surface of H3CO–Si–Si(NH)–OCH3 dimers at a strain of +1.5% by r2SCAN ΔSCF with a full core hole => N 1s shift -1.16 eV, Si 2p shift of the right atom 1.13 eV
F–Si–CH2–Si–NH2 surface dimer under −1% strain by VASP (PBE, half hole) => N 1s shift -0.45 eV
NH-bridged dimer NC–Si(NH)–NH–Si–Br with +1% applied strain by VASP (PBE, initial state) => N 1s shift -0.42 eV, Si 2p shift of the left atom 0.38 eV, Si 2p shift of the right atom 0.78 eV
O-bridged dimer NC-Si-O-Si-Br (ε = +1.5%) by VASP (PBE, half hole) => N 1s shift -1.08 eV, Si 2p shift of the right atom 1.47 eV
NC–Si–O–Si–OH dimers at −1% strain by r2SCAN ΔSCF with a full core hole => N 1s shift -0.88 eV, Si 2p shift of the left atom 1.56 eV, Si 2p shift of the right atom 1.37 eV
H3C–Si(NH)–O–Si–H surface dimer by VASP (PBE, half hole) => N 1s shift -1.24 eV, Si 2p shift of the left atom 1.39 eV, Si 2p shift of the right atom 1.24 eV
HO–Si(NH)–CH2–Si–OCH3 dimers at −1% strain by Quantum ESPRESSO (PBE, equivalent core) => N 1s shift -1.30 eV, Si 2p shift of the right atom 1.34 eV
NC-Si(NH)-O-Si-Cl dimer configuration at ε = −1% by VASP (PBE, half hole) => N 1s shift -0.70 eV, Si 2p shift of the right atom 1.65 eV
surface of NC–Si–NH–Si(O)–F dimers strained by −1% by Quantum ESPRESSO (PBE, equivalent core) => N 1s shift -1.26 eV, Si 2p shift of the left atom 1.39 eV
H–Si(CH2)(NH)–O–Si–OH surface dimer (ε = +2%) by Quantum ESPRESSO (PBE, equivalent core) => N 1s shift -1.11 eV, Si 2p shift of the right atom 1.77 eV
Cl–Si(NH)–O–Si–CN surface dimer (ε = +2%) by Quantum ESPRESSO (PBE, equivalent core) => N 1s shift -1.44 eV, Si 2p shift of the right atom 1.53 eV
Si(NH)–S–Si(O) dimer capped with F on the left and CN on the right by VASP (PBE, initial state) => N 1s shift -0.63 eV, Si 2p shift of the left atom 0.60 eV, Si 2p shift of the right atom 0.97 eV
H-Si(NH)-O-Si-Cl dimer structure by r2SCAN ΔSCF with a full core hole => N 1s shift -1.16 eV, Si 2p shift of the left atom 1.31 eV
strained H3C-Si(NH)-O-Si(O)-OCH3 dimer (ε = +2%) by VASP (PBE, initial state) => N 1s shift -0.87 eV, Si 2p shift of the right atom 0.86 eV
Cl–Si(NH)–O–Si–NH2 surface dimer (ε = +2%) by Quantum ESPRESSO (PBE, equivalent core) => N 1s shift -0.04 eV, Si 2p shift of the right atom 1.51 eV
strained H3C-Si(NH)-O-Si(O)(O)-OCH3 dimer (ε = +1.5%) by VASP (PBE, half hole) => N 1s shift -1.43 eV, Si 2p shift of the right atom 3.73 eV
H3C–Si(μ-NH)Si–OCH3 dimer structure strained by +1.5% by r2SCAN ΔSCF with a full core hole => N 1s shift -0.86 eV, Si 2p shift of the right atom 1.30 eV